Computed values

- Sn3S2Se4 [P3m1]: r²SCAN+D3(BJ) density 5.399 g/cm3, ⟨dNN⟩ 2.656 Å, lattice parameter a 3.771 Å, lattice constant c 18.39 Å
- Nb₂ReS₃Se₃ [#156]: r²SCAN+D3(BJ) density 6.552 g/cm3, ⟨dNN⟩ 2.487 Å, lattice parameter a 3.392 Å, lattice constant c 17.93 Å, mean distance between the rhenium site and the 6 closest atoms 2.466 Å
- Ga₆N₂P₃As [#8]: r2SCAN density 4.915 g/cm3, ⟨dNN⟩ 2.133 Å, lattice parameter a 6.321 Å, b lattice parameter 10.98 Å, lattice constant c 6.330 Å, angle between the a and c axes of the conventional cell 109.1 degrees
- MoCrTi₂ [#123]: r2SCAN density 6.525 g/cm3, ⟨dNN⟩ 2.721 Å, lattice parameter a 4.444 Å, lattice constant c 3.141 Å, mean distance between the titanium site and the 8 closest atoms 2.721 Å
- Cu₃AsS₄ [#6]: r2SCAN density 4.452 g/cm3, ⟨dNN⟩ 2.253 Å; vs measured: Cu3AsS4 (enargite, Pmn21): density = 4.5 g/cm³ (specific gravity)
- blue gold (In₂Au), ε_biax = -1.5% in the (110) plane: r2SCAN density 10.08 g/cm3, ⟨dNN⟩ 2.822 Å, minimum first-shell distance around In 2.822 Å, distance from In to its farthest first-shell neighbor 2.852 Å, εzz (z normal to the (110) plane) 1.884 %; vs measured: unstrained In2Au (Fm-3m): density = 10.3 g/cm³
- Ir₃TiY₂ [#123]: r2SCAN density 12.22 g/cm3, ⟨dNN⟩ 2.804 Å, lattice parameter a 3.185 Å, lattice constant c 10.75 Å, mean distance between the titanium site and the 8 closest atoms 2.687 Å
- EuHg [Pm-3m], started as Pnma: PBEsol density 10.70 g/cm3, ⟨dNN⟩ 3.288 Å, lattice parameter a 3.796 Å, shortest interatomic distance involving Hg 3.288 Å; vs measured: a = 3.88 Å (CsCl type, 298 K)
- Sn₅Ga₃ [#47]: r2SCAN density 6.958 g/cm3, ⟨dNN⟩ 3.095 Å, lattice parameter a 3.949 Å, b lattice parameter 4.941 Å, lattice constant c 9.818 Å, mean distance between the gallium site and the 12 closest atoms 3.249 Å
- Pd₈Pt₄ScZr₃ [#139]: r2SCAN density 12.68 g/cm3, ⟨dNN⟩ 2.811 Å, lattice parameter a 7.958 Å, lattice constant c 8.068 Å, mean distance between the scandium site and the 12 closest atoms 2.827 Å
- AlGa₂P₃ [#21]: r2SCAN density 3.530 g/cm3, ⟨dNN⟩ 2.363 Å, lattice parameter a 5.460 Å, b lattice parameter 16.38 Å, lattice constant c 5.456 Å, mean distance between the phosphorus site and the 4 closest atoms 2.364 Å
- BeHg₂SeTe₂ [#156]: r2SCAN density 7.029 g/cm3, ⟨dNN⟩ 2.587 Å, lattice parameter a 4.329 Å, lattice constant c 10.84 Å, mean distance between the beryllium site and the 4 closest atoms 2.520 Å